Computed values

At the r2SCAN meta-GGA level, a Zn atom (bonded to 4 O at 1.97 to 2.06 Å) in amorphous InZnO_x (In/Zn = 1/5) (defect-free, melt-quenched sample 5) (remark: such values missed their lab check; a learned potential made the glass) shows a ⁶⁷Zn C_Q of -7.6 MHz and a quadrupole asymmetry parameter η of 0.62.
At the transition-state theory on r2SCAN+rVV10 level, a single Ir adatom at a B step (with a triangular microfacet) of Ag(111) (remark: this method missed its lab check on barriers; the adatom is metastable, as it's lower once it enters or rearranges the surface; functionals disagree on its spin) shows a Γ_edge per path for hops along the step foot at 25 °C of 1200 s⁻¹, a Γ_edge per path for hops along the step foot at 100 °C of 83000 s⁻¹, a Γ_edge per path for hops along the step foot at 250 °C of 1.1e+07 s⁻¹ and a Γ_edge per path for hops along the step foot at 400 °C of 1.6e+08 s⁻¹.
At the r2SCAN on r2SCAN+rVV10 geometries level, intact adsorbed COS on hydroxylated monoclinic HfO2(-111), with 2.3 terminal OH and 2.3 bridging OH per nm² (coverage 0.76 per nm²) (remark: at best metastable, as a reacted form is lower) shows an adsorption-induced vacuum level shift ΔE_vac (relative to the surface without adsorbate) of 0.42 eV.
According to scalar-relativistic r2SCAN, a neutral Hf atom interacting with a neutral Tl atom in vacuum (energetically most favorable electronic state identified) has an energy separation of the two lowest-lying electronic configurations found at an internuclear distance of 1.1 Å of 0.26 eV, an energy separation of the two lowest-lying electronic configurations found at an internuclear distance of 1.2 Å of 0.48 eV, an energy separation of the two lowest-lying electronic configurations found at an internuclear distance of 1.3 Å of 0.51 eV, an energy separation of the two lowest-lying electronic configurations found at an internuclear distance of 1.4 Å of 0.36 eV, an energy separation of the two lowest-lying electronic configurations found at an internuclear distance of 1.5 Å of 0.12 eV and an energy separation of the two lowest-lying electronic configurations found at an internuclear distance of 1.6 Å of 0.02 eV.
At the B3LYP-D4/C-PCM level, the first transition state in the aqueous cleavage of the Si-O bond of Si(OH)3-OGe(OH)3 (a cluster model of SiGe's oxide) by H2F3⁻ (3 further explicit waters, etchant at 1 mol/L, associative path; at this point: Si-F forms) shows a length of the Si–O bond to the leaving group of 1.643 Å, an absolute value of the imaginary frequency of 179 cm^-1, a r(Si–F, forming) of 2.184 Å and an angle between the incoming and leaving groups at the reaction center of 83 degrees.
At the HSE06 on r2SCAN geometries level, a Zn atom (bonded to 4 O; 2.65 Å from the defect) at an O vacancy with one H 3.1 Å away (charge -1; as H on metal; the missing O was bonded to 1 Ga and 2 Zn; the metals nearest to the vacant site are Zn at 1.6 Å, Ga at 1.6 Å, Zn at 2.2 Å, Zn at 2.6 Å and In at 3.3 Å) in a-InGaZnO (In:Ga:Zn = 2:1:1) (remark: such values missed their lab check; a learned potential made the glass; the structure isn't a minimum in HSE06; it may ionize in a larger cell; metals trap two of the electrons, and in HSE06 such forms are almost never as stable as charge +1) shows a ⁶⁷Zn C_Q of 40.4 MHz.
At the r2SCAN with a full core hole level, an O atom (neighbours Ga at 1.82 Å (which has 4 O), Zn at 1.86 Å (3 O), Zn at 1.88 Å (3 O); 3.32 Å from the defect) at an O vacancy (charge 0; the missing O was bonded to 1 In, 1 Ga and 1 Zn; nearest metals In at 1.7 Å, Ga at 1.7 Å, Zn at 2.4 Å, Ga at 3.0 Å and Zn at 3.7 Å) in InGaZnO4 in a low-density amorphous state at 4.75 g/cm³ (1 eV broadening, energies calibrated against the measured ZnO peak) (remark: not checked against measurements; a learned potential made the glass) shows an absolute height of the 1st of 3 peaks in the oxygen K-edge absorption spectrum of 1.06 Mb, an O K-edge XAS intensity at the top of peak 2 of 3 (as a cross section) of 0.92 Mb and an O K-edge absorption cross section at the 3rd of 3 peaks of 0.43 Mb.
According to r2SCAN meta-GGA, an O atom (bonded to 2 Ga and 1 Zn at 1.81 to 1.94 Å) in amorphous GaZnO_x (Ga/Zn = 1/1) (defect-free, melt-quenched sample 7) (remark: such values missed their lab check; a learned potential made the glass) has a C_Q(¹⁷O) of 5.23 MHz and a quadrupole asymmetry parameter η of 0.68.
At the RPBE-D3//r2SCAN+rVV10 level, XeF2 on 1 ML CH3-capped Si(111) (one CH3 atop each top Si) (associative (non-dissociative) adsorption at 0.87 nm⁻²) (remark: not checked against measurements; the gap nearly closes, so it's sensitive to the cell and method; at best metastable, as a reacted form is lower in r2SCAN+rVV10) shows an E_slab+ads − E_slab − E_ads,free of -0.19 eV.
According to RPBE on rescaled r2SCAN geometries, a sulfur interstitial in Al [Fm-3m] (lowest-energy site, S coordinated by 4 Al, relative to gas-phase S2) (remark: not checked against measurements) has an energy of solution ΔE_sol (ZPE not included) of 1.36 eV and a solution energy E_sol with r²SCAN ZPE of 1.40 eV.
According to HSE06 hybrid DFT, an O vacancy with one H 3.9 Å away (charge 0; as H on metal; the missing O was bonded to 1 In and 3 Zn; the metals nearest to the vacant site are In at 1.9 Å, Zn at 1.9 Å, In at 2.4 Å, In at 2.6 Å and Zn at 3.2 Å) in amorphous InZnO_x (In/Zn = 1/2) (remark: not checked against measurements; a learned potential made the glass; it may ionize in a larger cell) has an E(q) − [E(q+1) + E(q−1)]/2 (positive means charge state q is never stable) of 1.15 eV.
According to r2SCAN+rVV10, polar o-ZrO2 with 6.25% of the cations replaced by La and 1.56% of the O sites left vacant as compensation ((111)-oriented film at 0% epitaxial strain, biaxial, one Zr30La2O63 special quasirandom structure, uniform switching in which polar layers become spacers and vice versa) (remark: this method missed its lab check; real films switch at far lower fields) has a homogeneous-switching coercive field from the path's steepest slope, forward of 8.4 MV/cm and an intrinsic switching field from the maximum slope of the energy path, backward of 2.4 MV/cm.
At the PBEsol ΔSCF on r2SCAN+rVV10 geometries level, a surface Zr atom (bonded to 6 O, and to C of the adsorbate; 1.2 Å below the adsorbate-free surface's top heavy atom) beside intact adsorbed MgCp2 on hydroxylated m-ZrO2(-111) slab with 4.5 bridge-bonded OH per nm² of surface (surface coverage 0.75 nm⁻²) (remark: its lab check passed, but had no case like this; partly dissociated, with a bond stretched by over 18%; its calibration, in a metal, may not carry over; a bond of the surface opens; less sure, as electrons probably drifted into a level that the hole pulls down; less sure for a transition metal in a compound) shows a Zr 3d5/2 binding energy (referenced to the vacuum level of the adsorbate-free surface, calibrated to one measured line) of 185.89 eV.
According to optB88-vdW//rev-vdW-DF2, Mo(CH2CHCHCH2)3* → Mo(CH2CHCHCH2)2(CH2CHCHCH)* + H* on Mo(110) already carrying 1.7 × 10¹⁴ CH2CHCHCH2/cm² (surface cell area 1.75 nm²) (remark: the same calculation in rev-vdW-DF2 missed its lab check on clean surfaces' barriers; the clean surface was searched harder than the layer) has a change in transition-state energy from the clean surface, with both energies relative to the gas of 2.49 eV.
At the r2SCAN ΔSCF on r2SCAN+rVV10 geometries level, an F atom (bonded to In of the surface) of reacted ClF3 (split into ClF2 (on In and O) and F (on In)) on clean In2O3(111) (bixbyite, space group Ia-3) (surface coverage 0.56 nm⁻²) (remark: not checked against measurements; other products may be lower) shows a ΔBE F 1s vs. gaseous ClF3 reference averaged over 3 F atoms bonded to Cl of -4.22 eV, an initial-state part of the F 1s BE shift, referenced to F bonded to Cl in gaseous ClF3, mean over 3 such atoms of -2.47 eV and a screening contribution to the F 1s CLS with respect to F bonded to Cl in ClF3(g), averaged over 3 such reference atoms of -1.75 eV.
According to HSE06 on r2SCAN geometries, an O atom (bonded to 3 Ga and 1 Zn; 2.94 Å from the defect) at an O vacancy holding one H (charge +1; as H on metal; the missing O was bonded to 1 In and 3 Ga; nearest metals Ga at 1.9 Å, Ga at 2.1 Å, Ga at 2.5 Å, In at 2.5 Å and Ga at 3.2 Å) in amorphous In-Ga-Zn oxide (In:Ga:Zn = 1:4:1) (remark: such values missed their lab check; a learned potential made the glass) has a C_Q(¹⁷O) of 3.28 MHz.
At the ωB97X-D3(BJ) level, the homogeneous gas reaction RuCl4 + SiH2 → Ru(SiH2Cl)Cl3 (bond insertion) (remark: a ground state's spin is unsure) shows a R_Ru–Cl (reacting bond in reactant 1) of 2.16 Å, a Mayer bond order of the reacting Ru-Cl bond in the first reactant of 1.10 and a Hirshfeld charge of Ru in the first reactant of 0.51 e.
According to optB88-vdW on rev-vdW-DF2 geometries, an ordered monolayer of the thiol C12H26S (R-SH → RS* + H*, R = dodecyl, H* on a surface anion) on bare MgO(100) (remark: not checked against measurements; a small difference, which magnifies errors; at one density or more, protons moved, so the layer isn't quite the equation's product) has a reaction energy per additional molecule as coverage goes from 3.25 to 3.79 nm⁻² (negative if favourable) of -1.8 eV and a reaction energy per additional molecule as coverage goes from 3.79 to 4.55 nm⁻² (negative if favourable) of -2.1 eV.
According to binary-encounter-Bethe (BEB) theory on G0W0 levels//ωB97X-D3(BJ), gaseous GaCl2(AsH3) (name: (arsine)dichlorogallium) (remark: not checked against measurements) has an electron impact energy at maximum σ_ion of 64 eV.
At the DD-r2SCAN level, Co on Al's site in rhombohedral LaAlO3 [R-3c] (net spin 2 μB at charge 0 and 3 μB at charge -1, in a metastable form at charge 0) (remark: a lower electronic state was found; such values missed their lab check) shows an emission bandwidth at 0 K for electron capture by a center of charge 0 of 0.65 eV and a spectral width of the emission at T = 0 K (h⁺ capture, initial q = -1) of 0.59 eV.
At the DFT (PBEsol) level, the band of the O-H stretch of OH bonded to Hf and Si (one mode per cell) at the reacting site before the step O-HfCl(OH)2* + H2O → O-Hf(OH)3* + HCl (earlier: HfCl4 binds at O-H and loses Cl as HCl, then H2O replaces the grafted group's Cl with OH, releasing HCl (twice)) on OH-terminated α-cristobalite SiO2(101) with 4.9 single Si-OH groups per nm² (cell area 1.6 nm²) (remark: such values missed their lab check in r2SCAN+rVV10) shows a harmonic vibrational frequency of 3528 cm^-1.
At the HSE06 hybrid DFT level, an O vacancy (V_O) near the interface in Al-doped HfO2 on SiO2 on Si(001) (0.8 Å into the amorphous SiO2 from interface 2, the first interface of SiO2 with HfO2, total charge 0, reaction: Si-Si + H2O → Si-OH + H-Si) (remark: one path at one site in one model; an end point may not be fully relaxed; may include a change elsewhere in the stack; not checked against measurements) shows an energy of the initial state with respect to the neutral site plus free H2O of 0.28 eV, an E_TS − E(site⁰) − E(H2O, gas) of 1.87 eV and an energy change from the isolated neutral site and gaseous H2O to the final state of -0.97 eV.
According to ωB97X-D3(BJ), the transition state of the gas-phase protolysis InCp + HCl → InCl + CpH (on the singlet potential energy surface) has a distance between the In and C atoms of the bond being broken of 2.66 Å, an In–C Mayer BO (bond being broken) of 0.79, a distance between the H and Cl atoms of the bond being broken of 1.42 Å, a H–Cl Mayer BO (bond being broken) of 0.66, a length of the developing indium–chlorine bond of 2.85 Å and a Mayer's bond order for the nascent indium-chlorine bond of 0.32.
At the binary-encounter-Bethe (BEB) theory on G0W0 levels//ωB97X-D3(BJ) level, gaseous SeH(OSiMe3) (name: hydrido(trimethylsiloxo)selenium) (remark: this method missed its lab check) shows a total electron ionization (EI) cross-section maximum of 19.1 Å².